AlGaScN₃ (I4mm, No. 107), at 16 GPa / DD-RSH-CAM / calculated VBM–CBM gap 2.02 eV